crystal; case; functional; remark; bond dissociation energy at 0 K [eV]
the gas-phase dissociation CoCp(C2Me2)(CO) → Co(C2Me2)(CO) + Cp; C2Me2: 2-butyne; r2SCAN-D4//ωB97X-D3(BJ); "not checked against measurements; the double hybrid and the other functionals disagree"; 3.10
the gas-phase dissociation WCl5(OtBu) → WCl4(OtBu) + Cl; -; PBE0-D3(BJ)//ωB97X-D3(BJ); not checked against measurements; 2.35
gas-phase Pd(OH)(hfac) → Pd(OH) + hfac; hfac: hexafluoroacetylacetonato; B2GP-PLYP-D3(BJ)//ωB97X-D3(BJ); not checked against measurements; 3.20
gas-phase dissociation TeCl(OSiMe3) → TeCl + OSiMe3; -; ωB97M-V//ωB97X-D3(BJ); not checked against measurements; 2.79
gas-phase homolytic dissociation of AlF3(thf) into AlF2(thf) and an F atom; thf: tetrahydrofuran; CCSD(T)//ωB97X-D3(BJ); not checked against measurements; 7.23
gas-phase dissociation SiCl2(OtBu) → SiCl2 + OtBu; -; CCSD(T)//ωB97X-D3(BJ); not checked against measurements; 3.17
the gas-phase dissociation Y(NH2)(NMe2)2 → Y(NH2)(NMe2) + NMe2; -; B2GP-PLYP-D3(BJ)//ωB97X-D3(BJ); not checked against measurements; 3.61
V–CMe3 bond dissociation in gas-phase V(CMe3)Cl3, giving VCl3 + CMe3; -; r2SCAN-D4//ωB97X-D3(BJ); not checked against measurements; 1.73
the gas-phase dissociation Pd(NH2)(acac) → Pd(NH2) + acac; acac: acetylacetonato; B2GP-PLYP-D3(BJ)//ωB97X-D3(BJ); not checked against measurements; 3.10
gas-phase dissociation SeH(NHtBu) → Se(NHtBu) + H; -; CCSD(T)//ωB97X-D3(BJ); not checked against measurements; 2.76
the gas-phase dissociation La(NMe2)2(OH) → La(NMe2)2 + OH; -; CCSD(T)//ωB97X-D3(BJ); not checked against measurements; 5.15
gas-phase dissociation MnCp(CO)(CNMe) → MnCp(CNMe) + CO; CNMe: methyl isocyanide; PBE0-D3(BJ)//ωB97X-D3(BJ); "not checked against measurements; a ground state's spin is unsure"; 0.90
the gas-phase dissociation P(OH)(OiPr)2 → P(OiPr)2 + OH; -; r2SCAN-D4//ωB97X-D3(BJ); not checked against measurements; 4.26
gas-phase dissociation Co(acac)(CO) → Co(acac) + CO; acac: acetylacetonato; ωB97M-V//ωB97X-D3(BJ); "not checked against measurements; far from the other functionals"; 1.61
gas-phase dissociation Mg(tBu)2 → Mg(tBu) + tBu; -; ωB97M-V//ωB97X-D3(BJ); not checked against measurements; 1.96
gas-phase dissociation TeMe(OtBu) → Te(OtBu) + CH3; -; B2GP-PLYP-D3(BJ)//ωB97X-D3(BJ); not checked against measurements; 2.16